r²SCAN+rVV10 predicts that the barium strontium copper sulfide BaSrCuS₃ (Cmcm, no. 63) has a density of states at the Fermi level of 0.62 per eV per atom.
r²SCAN predicts that the yttrium scandium boride YScB₄ (Immm, no. 71) has a density of states at the Fermi level of 0.29 per eV per atom.
r²SCAN gives intermetallic Ag₁₄ZnIn (Amm2, no. 38) a density of states at the Fermi level of 0.31 per eV per atom.
r²SCAN predicts that Sc₄InSiN₂ (P-6m2, no. 187) has a density of states at the Fermi level of 0.42 per eV per atom.
r²SCAN gives intermetallic Y₃Mg₂Au₃Zn (Amm2, no. 38) a density of states at the Fermi level of 0.68 per eV per atom.
r²SCAN+rVV10 predicts that the barium manganese platinum antimonide Ba₂MnPt₃Sb₄ (P-4m2, no. 115) has a density of states at the Fermi level of 0.37 per eV per atom.
r²SCAN predicts that intermetallic Ba₂CuZn₇ (P-4m2, no. 115) has a density of states at the Fermi level of 0.55 per eV per atom.
r²SCAN predicts that Ti4SiAsN2 (P-6m2) has a density of states at the Fermi level of 0.43 per eV per atom.
r²SCAN gives intermetallic YIn₂Ga (P4/mmm, no. 123) a density of states at the Fermi level of 0.44 per eV per atom.
r²SCAN gives Nb12MoAl3 (Pmmm) a density of states at the Fermi level of 0.95 per eV per atom.
r²SCAN gives the platinum indium antimonide Pt₈In₂Sb (P4/mmm, no. 123) a density of states at the Fermi level of 0.48 per eV per atom.
r²SCAN predicts that HfZr₂Ir₂CuAl₃ (Amm2, no. 38) has a density of states at the Fermi level of 0.27 per eV per atom.